Q: What does r2SCAN+rVV10 give for a slab of Pca2_1 Hf0.5Zr0.5O2(111) in contact on both sides with the (111) surface of short-circuited platinum electrodes (6 cation planes thick, ordered alloy, fcc Pt strained to fit the film, abrupt single-domain model, polarization counted from cubic fluorite, with 1/2 H added for each outermost cation at its top interface, polarized toward the top interface, at the interface that the polarization points away from) (remark: not checked against measurements; an electrode reconstructed)?
A: The number of contacts per unit area between film Zr and electrode Pt atoms is 8.8 per nm², the shortest Zr(film)–Pt(electrode) distance is 3.10 Å and the average Zr(film)–Pt(electrode) contact distance is 3.33 Å.